| compound | symmetry | functional | magnetization M [μB/atom] |
|---|---|---|---|
| Lu(OH)₃ | P6₃ | r2SCAN+D4 | 0.00 |
| SbCl₂F | Ama2 | r2SCAN+D4 | 0.00 |
| Li₃NbO₄ | P3₁21 | DFT-r2SCAN | 0.00 |
| TlBS₃ | P2₁/c | DFT-PBE | 0.00 |
| Mg₂CdF₆ | R-3 | r2SCAN+rVV10 | 0.00 |
| AgAl₅Se₈ | Cm | HSEsol | 0.00 |
| NiRu3Rh2 | P-62m | DFT-PBEsol | 0.00 |
| Cs₂PdI₂Br₂ | Cmmm | r2SCAN+rVV10 | 0.00 |